First-principles data

Crystal & System & Theory & Remark & Molecular adsorption energy (negative if bound) [eV] \\
\hline
a-SiO2 with a surface OH coverage of 4.1 per nm² & tetraisopropoxohafnium adsorbed on a full inhibitor layer of acetic acid (bound by AcOH + OH* → C2H3O2* + H2O; 3.4 per nm²), 1.45 nm² supercell & optB88-vdW//r²SCAN+rVV10 & not checked against measurements; one patch of a glass that a learned potential made; the slab has a lower form & -1.94 \\